| crystal | system | functional | remark | net spin on the atom (in its Voronoi cell) [electrons] | net s spin on the atom (in its PAW sphere) [electrons] | net p spin on the atom (in its PAW sphere) [electrons] | net d spin on the atom (in its PAW sphere) [electrons] |
|---|---|---|---|---|---|---|---|
| Si-I | W in an interstitial position, charge +1, spin 1/2, about C3v symmetry, nucleus: Si with 4 Si at 2.34 to 2.35 Å, 4.84 Å from the atom with the most spin | hybrid DFT (HSE06) | sensitive to the k-mesh | 0.055 | 0.006 | 0.026 | 0.001 |